Calculated properties

1. Hf(OtBu)4 adsorbed on bare W(110), molecular adsorption, coverage 0.67 nm⁻²: vdW-DF2 shortest interfacial Hf-W bond, adsorbate Hf to substrate W 2.85 angstrom
2. HfCl4 on the clean (001) surface of tetragonal β-Mo2N-type W2N, molecular adsorption, coverage 0.68 nm⁻²: vdW-DF2 (remark: the surface is metastable, as it has a lower form) shortest interfacial Hf-W bond, adsorbate Hf to substrate W 2.98 angstrom